DFT results

CdHgZnSe3 (Cc)
functional: MACE-MPA-0 (machine-learned potential)
transverse speed of sound in a polycrystal: 1.607 km/s
elastic Debye temperature: 176.7 K